First-principles data

InGaZnO$_{4}$ with an amorphous structure, O atom (bonded to 1 In, 1 Ga and 2 Zn at 1.86 to 2.26 Å), pristine, quenched model 3 by LAK on r²SCAN geometries (remark: such values missed their lab check; a learned potential made the glass) → quadrupole coupling C_Q of ¹⁷O -2.55 MHz